First-principles data

r²SCAN predicts that antiperovskite Y₃InC(100) surface (top layer YIn, then Y₂C) has a work function of 3.13 eV. r²SCAN gives Rh₂CuGe(100) surface (space group Fm-3m, #225) (top layer half a layer of CuGe, then 2 Rh) a work function of 4.57 eV. r²SCAN gives AlTi₃N₄(210) surface (space group Pm-3m, #221) (top layer Ti₂N₂, then AlTiN₂) a work function of 2.76 eV. r²SCAN gives Cu₇Si(100) surface (space group Fm-3m, #225) (top layer Cu₃Si, then 4 Cu) a work function of 4.54 eV. r²SCAN predicts that DyZn₅(10-11) surface (space group P6/mmm, #191) (top layer Zn, then Zn and DyZn₂) has a work function of 4.38 eV. r²SCAN gives Fe₃B₂(110) surface (space group P4/mbm, #127) (top layer half a layer of B, then Fe) a work function of 4.67 eV. r²SCAN gives the (101) surface of CaNiZnSi2 (space group I-4m2) (ending in half a plane of Ca over Ni) a work function of 2.82 eV. r²SCAN gives Y₄CN(011) surface (space group Imma, #74) (top layer C, then 3 Y) a work function of 4.10 eV. r²SCAN gives TmNi₂Al₃(11-20) surface (space group P6/mmm, #191) (top layer half a layer of Al, then Tm₃Ni₂Al) a work function of 4.03 eV. r²SCAN gives Ti₂MnCoRh₂Ga₂(101) surface (space group P-4m2, #115) (top layer half a layer of MnCo, then 2 Ga) a work function of 3.88 eV. r²SCAN gives Sc₃AgN(001) surface (space group I4/mcm, #140) (top layer Sc₂N, then ScAg) a work function of 3.18 eV. r²SCAN predicts that the (001) surface of gamma''-NbNi3 (space group I4/mmm) (ending in 2 Ni over NbNi) has a work function of 4.34 eV. r²SCAN predicts that the (103) surface of Y2Sc4Ge3O2 (space group I4/mmm) (ending in Ge over Sc) has a work function of 3.55 eV. r²SCAN predicts that CaCu5-type YFe₅(10-11) surface (top layer half a layer of Fe, then YFe₂) has a work function of 3.68 eV. r²SCAN gives PrPt(010) surface (space group Cmcm, #63) (top layer Pr, then Pt) a work function of 2.61 eV. r²SCAN predicts that the (101) surface of Ni12P5 (space group I4/m) (ending in P over Ni) has a work function of 4.95 eV. r²SCAN predicts that thiospinel CuIr₂S₄(100) surface (top layer 2 S, then 2 Ir) has a work function of 5.44 eV. r²SCAN predicts that Hf₄CoP(001) surface (space group P4/mcc, #124) (top layer 4 Hf, then CoP) has a work function of 3.96 eV. r²SCAN gives the (01-12) surface of Rh3ZnIn3 (space group R-3m) (ending in half a plane of RhZnIn over Rh2In2) a work function of 4.33 eV. r²SCAN predicts that A15 V₃Co(111) surface (top layer Co, then 3 V) has a work function of 3.93 eV. r²SCAN gives the (001) surface of NdNi2Si2 (space group I4/mmm) (ending in Nd over Si) a work function of 2.62 eV. r²SCAN gives the (100) surface of Pt4AlSi3 (space group Pm) (ending in half a plane of Si over 2 Pt) a work function of 5.13 eV. r²SCAN predicts that Zr₅Mo(20-1) surface (space group C2/m, #12) (top layer half a layer of Zr, then Zr and Zr) has a work function of 3.17 eV. r²SCAN gives the (0001) surface of Y6NiIn2 (space group P-62m) (ending in Y3In2 over Y3Ni) a work function of 3.12 eV.